First-principles data

Q: What does HSE06 hybrid DFT give for a F_S center in CuGaOS (P2₁/c)?
A: The transition level above valence band (+1/-1) is 1.20 eV and the transition level below conduction band (+1/-1) is 0.14 eV.